First-principles data

At the r2SCAN+rVV10 level, amorphous yttrium silicon oxide (Y0.59Si0.41O1.705) (remark: a learned potential made the glass; this method failed its lab check; its conductivities tend to be low) shows an Allen-Feldman thermal conductivity at 100 K of 0.426 W/(m K), an Allen-Feldman thermal conductivity at 150 K of 0.568 W/(m K), an Allen-Feldman thermal conductivity at 200 K of 0.660 W/(m K), an Allen-Feldman thermal conductivity at 250 K of 0.724 W/(m K), an Allen-Feldman thermal conductivity at 400 K of 0.827 W/(m K) and an Allen-Feldman thermal conductivity at 500 K of 0.862 W/(m K).
According to r2SCAN+rVV10, amorphous Si0.289B0.355N0.355:H (24 at.% H, 2.616 g/cm3) (remark: a learned potential made the glass; the glass is under strong stress; this method failed its lab check; its conductivities tend to be low) has an Allen-Feldman thermal conductivity at 600 K of 1.35 W/(m K).
At the r2SCAN+rVV10 level, amorphous indium gallium tin hafnium oxide (In0.53Ga0.28Sn0.12Hf0.07O1.595) (remark: a learned potential made the glass; this method failed its lab check; its conductivities tend to be low) shows an Allen-Feldman thermal conductivity at 600 K of 0.900 W/(m K).
At the r2SCAN+rVV10 level, amorphous Si54Na30Al16 oxide (remark: a learned potential made the glass; this method failed its lab check; its conductivities tend to be low) shows an Allen-Feldman thermal conductivity at 600 K of 0.998 W/(m K).
At the r2SCAN+rVV10 level, amorphous SiCaAlON (25 at.% Si, 16 at.% Ca, 2.2 at.% Al, 31.8 at.% O and 25 at.% N) (remark: a learned potential made the glass; this method failed its lab check; its conductivities tend to be low) shows an Allen-Feldman thermal conductivity at 100 K of 0.451 W/(m K), an Allen-Feldman thermal conductivity at 150 K of 0.636 W/(m K), an Allen-Feldman thermal conductivity at 200 K of 0.761 W/(m K), an Allen-Feldman thermal conductivity at 250 K of 0.849 W/(m K), an Allen-Feldman thermal conductivity at 400 K of 0.999 W/(m K) and an Allen-Feldman thermal conductivity at 500 K of 1.05 W/(m K).
At the r2SCAN+rVV10 level, amorphous SiAlON (35 at.% Si, 5.2 at.% Al, 23.3 at.% O and 36.4 at.% N) (remark: a learned potential made the glass; this method failed its lab check; its conductivities tend to be low) shows an Allen-Feldman thermal conductivity at 100 K of 0.482 W/(m K), an Allen-Feldman thermal conductivity at 150 K of 0.768 W/(m K), an Allen-Feldman thermal conductivity at 200 K of 0.987 W/(m K), an Allen-Feldman thermal conductivity at 250 K of 1.15 W/(m K), an Allen-Feldman thermal conductivity at 400 K of 1.44 W/(m K) and an Allen-Feldman thermal conductivity at 500 K of 1.55 W/(m K).
According to r2SCAN+rVV10, amorphous Te-Ge-In-Ag (17 at.% Ge, 12 at.% In and 5 at.% Ag, balance Te) (remark: a learned potential made the glass; this method failed its lab check; its conductivities tend to be low) has an Allen-Feldman thermal conductivity at 100 K of 0.132 W/(m K), an Allen-Feldman thermal conductivity at 150 K of 0.137 W/(m K), an Allen-Feldman thermal conductivity at 200 K of 0.139 W/(m K), an Allen-Feldman thermal conductivity at 250 K of 0.140 W/(m K), an Allen-Feldman thermal conductivity at 400 K of 0.141 W/(m K) and an Allen-Feldman thermal conductivity at 500 K of 0.141 W/(m K).
According to r2SCAN+rVV10, amorphous AsTeSe3 (remark: a learned potential made the glass; this method failed its lab check; its conductivities tend to be low) has an Allen-Feldman thermal conductivity at 100 K of 0.133 W/(m K), an Allen-Feldman thermal conductivity at 150 K of 0.138 W/(m K), an Allen-Feldman thermal conductivity at 200 K of 0.141 W/(m K), an Allen-Feldman thermal conductivity at 250 K of 0.142 W/(m K), an Allen-Feldman thermal conductivity at 400 K of 0.143 W/(m K) and an Allen-Feldman thermal conductivity at 500 K of 0.144 W/(m K).
According to r2SCAN+rVV10, amorphous Te-Se-As (45 at.% Se and 5 at.% As, balance Te) (remark: a learned potential made the glass; this method failed its lab check; its conductivities tend to be low) has an Allen-Feldman thermal conductivity at 600 K of 0.142 W/(m K).
At the r2SCAN+rVV10 level, amorphous Te-Ge-Sb (13 at.% Ge and 9 at.% Sb, balance Te) (remark: a learned potential made the glass; this method failed its lab check; its conductivities tend to be low) shows an Allen-Feldman thermal conductivity at 600 K of 0.137 W/(m K).
According to r2SCAN+rVV10, amorphous As-Te-Ge (30 at.% Te and 29 at.% Ge, balance As) (remark: a learned potential made the glass; this method failed its lab check; its conductivities tend to be low) has an Allen-Feldman thermal conductivity at 600 K of 0.161 W/(m K).
According to r2SCAN+rVV10, melt-quenched amorphous In-Ga-Sn-Zn-O (cation ratio In:Ga:Sn:Zn = 40:26:23:11) (remark: a learned potential made the glass; this method failed its lab check; its conductivities tend to be low) has an Allen-Feldman thermal conductivity at 100 K of 0.453 W/(m K), an Allen-Feldman thermal conductivity at 150 K of 0.599 W/(m K), an Allen-Feldman thermal conductivity at 200 K of 0.698 W/(m K), an Allen-Feldman thermal conductivity at 250 K of 0.767 W/(m K), an Allen-Feldman thermal conductivity at 400 K of 0.873 W/(m K) and an Allen-Feldman thermal conductivity at 500 K of 0.905 W/(m K).